Computed values

crystal; space group; system; functional; lowest optical phonon at the zone centre (negative if imaginary) [cm⁻¹]
Pd3CdMgSi; R3m; -1.6% strain applied along the [1-100] axis; r²SCAN; -43.56
Ni2ScCaAs2; P-3m1; -; PET-OMat-S (machine-learned potential); -39.80